Simulation summary

ordered CuGa0.5Al0.5 (C2/m)
functional: GGA-PBEsol
D(E) averaged from about 0.2 eV below to about 0.2 eV above EF: 0.316 states/eV per atom
average band velocity magnitude at EF: 8.794 10⁵ m/s

Ga3BN3As (P3m1)
functional: r2SCAN meta-GGA
lowest optical phonon frequency at Γ (imaginary shown as negative): 50.08 cm-1

Fe7Al2 (P-3m1), pressure: 6 GPa
functional: r2SCAN+rVV10
D(E) averaged from about 0.2 eV below to about 0.2 eV above EF: 0.488 states/eV per atom
degree of spin polarisation around EF: -35.00 %
maximum site-projected spin moment: 2.585 μ_B

HgCdSSe (P63mc)
functional: DFT-LDA
formation energy: -0.40 eV/atom

Sr2OIBr (Ima2)
functional: HSE06 hybrid DFT
volume per atom: 30.7 Å3/atom

KCoTe2 (R3m)
functional: HSE06 hybrid DFT
volume per atom: 26.4 Å3/atom

NbVB8 (C2/m), pressure: 6 GPa
functional: r2SCAN meta-GGA
unit-cell parameter a: 5.766 Å
unit-cell edge length b: 5.706 Å
unit cell dimension c: 5.762 Å
theoretical density: 4.604 g/cc
average nearest-neighbour interatomic distance: 1.869 Å
smallest first-neighbour distance of vanadium: 2.151 Å

LaYBiSe (Cm)
functional: PET-MAD-S 1.6 (machine-learned potential)
volume per atom: 30.0 Å3/atom